DFT results

crystal	case	method	remark	energy of the transition state relative to the gas-phase reactant [eV]
bond-breaking step Ru(CH2CHCHCH2)(CO)3* → Ru(CH2CHCHCH)(CO)3* + hydrogen adatom on ruthenium (0001) with a preadsorbed NH density of 7.5 nm⁻²	1.59 nm² cell	r²SCAN+rVV10//rev-vdW-DF2	the same calculation in rev-vdW-DF2 missed its lab check on clean surfaces' barriers; the layer has a lower arrangement that the search missed	-3.02